tantalum iron boride (TaFeB4) in P6/mmm, no. 191, (11-20) slab, 7.7 Å film | r2SCAN meta-GGA | computed band gap: 0.0 eV
rubidium manganese phosphide (RbMnP) in P4/nmm, no. 129 | HSE12s | computed band gap: 0.0 eV
intermetallic Ti5MnIr6 in P2/m, no. 10, (0 0 1) slab, 13.2 Å film | HISS (remark: not the ground state) | computed band gap: 0.0 eV
LiCsTeBr6 in P312, no. 149 | mBEEF | computed band gap: 2.8 eV
yttrium sulfide (YS2) in P2_1/c, no. 14 | HSE06 hybrid DFT | computed band gap: 0.9 eV
intermetallic Au5Ag6Ga in Immm, no. 71 | HISS | computed band gap: 0.0 eV
Hf2ZrV2Se10 in C2/m, sheet, 2 layers | HSE06+D3(BJ) | computed band gap: 0.0 eV
intermetallic Ti2PdCu2Zn2 in R-3m, no. 166, (10-11) slab, 10.8 Å film | HSE06 hybrid DFT | computed band gap: 0.0 eV
SrCu2Sn in R-3m, (11-20) surface, 8.9 Å film | HSE06 hybrid DFT | computed band gap: 0.0 eV
Hf2IrCo2, (100) film, about 10 Å thick (on the ordered crystal's own axes), with Ni for the outermost Co | HSE06 hybrid DFT | computed band gap: 0.0 eV
vanadium sulfide (VS3) in P-1, no. 2 | vdW-DF2 (remark: doubtful: the gap is so narrow that the bands may be crossed or inverted) | computed band gap: 0.1 eV
intermetallic MgSn5 in P-62m, no. 189, (10-10) slab, 19.7 Å film | HSE06 hybrid DFT | computed band gap: 0.0 eV